Computed values

Q: What does r²SCAN+rVV10 give for Ibam SiSe2 (010) with an I4_1md TaAs (101) overlayer, lattice match 2?
A: The shortest interfacial contact distance is 2.64 Å and the potential step due to the interface dipole is 0.398 eV.